DFT results

- polar orthorhombic (Pca21) HfO2 with Sc on 6.25% of the cation sites and compensating vacancies on 1.56% of the O sites, (001) film at +2% biaxial strain, one quasi-random Hf30Sc2O63 cell, uniform polarization reversal with oxygen crossing the cation planes, through Pbcm: r2SCAN+rVV10 volume per cation at the transition state 33.04 Å^3, theoretical band-gap energy (at the transition state) 3.61 eV
- vacancy-compensated, anion-doped Pca2₁ ZrO2 with N on 3.12% of anion sites and 1.56% of O sites empty, (001) film at +2% biaxial strain, Zr32O61N2 cell, uniform polarization reversal with the polar and spacer layers swapping roles: r2SCAN+rVV10 volume per cation at the transition state 35.11 Å^3, theoretical band-gap energy (at the transition state) 3.07 eV